Simulation summary

excess Ni atom in borophosphosilicate glass with B/Si = 3/14 and P/Si = 2/14, charge 0, mean over cells' lowest sites | DFT (r2SCAN) (remark: the glass is a bond-switching model) | atoms-in-molecules (AIM) charge on Ni: 0.80 e | total magnetisation: 1 μ_B
monoclinic HfO2 (P21/c), Si on Hf's site next to W on Hf's site, net spin 2 μB at charge 0 and 1 μB at charge -1, in a metastable form at charge -1 | DFT (r2SCAN) (remark: from an extrapolated curve; such values missed their lab check) | reorganization energy in charge state -1, from the optimized geometry of charge state 0: 0.73 eV | electron–phonon coupling strength (Huang–Rhys factor) in charge state -1, from the geometry of charge state 0: 28
amorphous Al₂O₃ capped with amorphous ZrO₂, O atom (bonded to 4 Zr at 2.07 to 2.78 Å; 3.1 Å from the defect's centre; 5.9 Å into the amorphous ZrO2 from the other interface) at an O vacancy (charge +2; 5.7 Å into the amorphous ZrO2 from the interface) in a stack | r²SCAN ΔSCF on HSE06 geometries (remark: atoms' shifts narrowly missed their lab check; one small model of the interface; includes a wider rearrangement of the stack) | O 1s chemical shift relative to the same atom in the absence of the defect: 0.74 eV
reaction SiHCl3* → SiHCl2* + Cl* on Si-terminated tetragonal MoSi2(112) precovered with 3.6 (Cp) per nm², 1.65 nm² cell | RPBE//rev-vdW-DF2 (remark: the barrier may be too high, as the path starts above the reactants' lowest state; the layer rearranges into a higher form than its reference, and a lower one may exist; the search may have missed a lower arrangement of the layer; DFT didn't follow the whole path; the reactant is unbound in this method, so this means little) | E_TS − E_IS, with the adsorbed reactant as initial state: 3.04 eV
reaction Pt(CH3)3(Cp)* → Pt(CH3)3* + (Cp)* on Si-terminated PtSi(011) (axes b < a < c) precovered with 3.8 N(CH3)2 per nm², 1.58 nm² cell | RPBE//rev-vdW-DF2 (remark: the clean surface's value is doubtful; DFT didn't follow the whole path; it binds differently on the clean surface) | transition-state energy relative to that on the clean surface, both referenced to the gas phase: 1.91 eV
stibnite antimony trisulfide (Pnma, #62), substitutional N on the S site, on the 4c site with 3 Sb neighbours at a mean 2.75 Å | r²SCAN+rVV10 | N–S nearest-neighbour bond length for charge +5: 1.54 Å | N off-site displacement, q = +5: 0.61 Å | N–S nearest-neighbour bond length for charge +4: 1.57 Å | N off-site displacement, q = +4: 0.51 Å | N–Sb nearest-neighbour bond length for charge -1: 2.11 Å | N off-site displacement, q = -1: 0.74 Å
NiAl(100)-Al surface carrying an atomic O adlayer, 1.0 nm² cell | r²SCAN+rVV10//rev-vdW-DF2 (remark: not checked against measurements) | adsorbate formation energy averaged over the layer, 1.0 nm⁻², with the chemical potential set by O₂(g): -4.33 eV
a-In–Ga–Zn–O with cation ratio In:Ga:Zn = 10:1:1, O atom (bonded to 2 In and 1 Ga; 3.65 Å from the defect) at interstitial H (charge +1; as a hydroxyl; nearest metals In at 2.7 Å, In at 2.7 Å, In at 2.7 Å, In at 3.2 Å and In at 3.2 Å) | DFT (r2SCAN) (remark: not checked against measurements; a learned potential made the glass; the structure isn't a minimum in HSE06; without the cell's charged background, about 0.2 eV higher per unit of positive charge; with the core hole its sign may differ) | initial-state O 1s core-level binding energy shift relative to the O average in the defect-free film: -0.56 eV | initial-state chemical shift of the O 1s XPS binding energy from the same atom's defect-free value: 0.12 eV
SiH₃CH₃(ads) on Si-terminated t-WSi₂(112) (W precoverage = 18.5 nm⁻²), 1.24 nm² cell | r²SCAN+rVV10//rev-vdW-DF2 (remark: the same calculation in rev-vdW-DF2 missed its lab check on clean surfaces; an adsorbed state may be short-lived; it may split as it lands; the layer is metastable; it binds differently on the clean surface) | change in adsorption energy relative to the clean surface (positive = weaker binding): -2.85 eV
Ga-Zn-O in the amorphous phase (Ga:Zn at. ratio 5:1), O atom (bonded to 3 Ga; 2.93 Å from the defect) at an O vacancy with one H 2.1 Å away (charge -1; as H on metal; the missing O was bonded to 3 Ga; the metals nearest to the vacant site are Ga at 1.5 Å, Ga at 1.6 Å, Ga at 2.1 Å, Ga at 3.2 Å and Zn at 3.3 Å) | DFT (r2SCAN) (remark: not checked against measurements; a learned potential made the glass; metals trap two of the electrons; without the cell's charged background, about 0.2 eV higher per unit of positive charge; with the core hole its sign may differ) | initial-state O 1s core-level binding energy shift relative to the O average in the defect-free film: 0.06 eV | initial-state chemical shift of the O 1s XPS binding energy from the same atom's defect-free value: -0.28 eV
clean GaAs(110) surface under +1.5% in-plane strain, reaction PH3(g) → PH2* + H* (dissociative adsorption; PH2 goes to the Ga atom and H to the As atom) at two bonded surface atoms (bare Ga and bare As), 1.39 nm² cell | ωB97M-V//r²SCAN+rVV10 (remark: r2SCAN+rVV10 missed its lab check on barriers) | activation barrier relative to the adsorbed state: 1.63 eV | ΔE_TS with reactants at infinite separation as reference: 0.85 eV | backward reaction barrier: 1.44 eV
breaking of the Sc-N bond in a cluster model of ScN, Sc(OH)₂(H₂O)-NHSc(OH)₂(H₂O), on reaction with HF in the aqueous phase, 3 further explicit waters, etchant at 1 mol/L, a path on which the metal first binds the new group | LC-ωPBE-D3(BJ)/SMD//B3LYP-D4 (remark: this method missed its lab check; the change with temperature is unreliable; the metal has fewer neighbors than in many solids, so may react far more easily than its film; the metal may hold too few waters; ωB97M-V's barriers on metals are below measured ones; forms with a further bridge, which can be much lower, were left out) | log10 of the reaction rate per bond in 1/s from the Eyring equation at 80 °C with 1 M etchant: 4.3